| Crystal | Symmetry | Case | Method | Remark | Result |
|---|---|---|---|---|---|
| Pca2₁ HfO2 with 6.25% Ce on the cation sites | - | (001) thin film, -3% epitaxial strain, one Hf30Ce2O64 SQS supercell, lowest unconstrained path found for ferroelectric switching of 32 f.u. | PBEsol | not checked against measurements; the path passes a structure below both polar states | ΔE_sw (switching barrier) 34.3 meV per formula unit |
| WSi2 | I4/mmm | free-standing 0.68 nm thick (110) film, 3 atomic layers, with 5.6 Cl atoms/nm² adsorbed in an ordered layer on the top face, 300 K, current along [1-10] | RPBE on rescaled r²SCAN geometries | not checked against measurements | ballistic conductance per unit width at E − E_F = -0.2 eV 3.24 G₀/nm; ballistic conductance per unit width at E − E_F = -0.1 eV 4.66 G₀/nm; ballistic conductance per unit width at E − E_F = +0.1 eV 4.92 G₀/nm; ballistic conductance per unit width at E − E_F = +0.2 eV 4.23 G₀/nm |